## tetragonal Sc₂ZnAl (P4/mmm), biaxial ε_∥ = +1%, (110) plane
DFT-r2SCAN results
DOS within ~0.2 eV of E_F: 0.577 states/eV per atom
mean Fermi velocity ⟨v_F⟩: 3.846 10⁵ m/s
strain energy E_s: 2.323 meV atom⁻¹
average of the two in-plane principal stresses (tension taken as positive): 1.877 GPa